Simulation summary

crystal	space group	functional	result	expt.
Ca2LuNbO6	P21/c	GW (G0W0 from r2SCAN)	calculated smallest valence-to-conduction band separation at the same k-point 5.50 eV; calculated band gap in the presence of spin-orbit coupling 5.31 eV; calculated lowest direct bandgap including spin-orbit interaction 5.31 eV	-
rhombohedral SnCe2At2	R-3m, #166	HSE06 hybrid DFT	calculated smallest valence-to-conduction band separation at the same k-point 0.52 eV	-
CuN3	I41/amd	GW (G0W0 from r2SCAN)	calculated smallest valence-to-conduction band separation at the same k-point 2.24 eV; calculated band gap in the presence of spin-orbit coupling 2.23 eV; calculated lowest direct bandgap including spin-orbit interaction 2.23 eV	CuN3 (I41/a): band gap = 4.17 eV
monoclinic CoBa2SbO6	C2/m, #12	HSE06 hybrid DFT	calculated smallest valence-to-conduction band separation at the same k-point 2.63 eV; calculated band gap in the presence of spin-orbit coupling 2.62 eV	-